First-principles data

We ran r²SCAN+rVV10 on the reaction H2O(g) → OH* + H* (dissociative adsorption; OH goes to the In adatom and H to the N rest atom) at an adatom and the nearest rest atom (bare In and bare N) on In-adatom-stabilized clean InN(000-1)-(2×2) surface (slab model with a 1.30 nm² lateral cell) and found that its O-In internuclear distance across the new bond in the optimized product structure is 2.00 Å and its H-N internuclear distance across the new bond in the optimized product structure is 1.02 Å.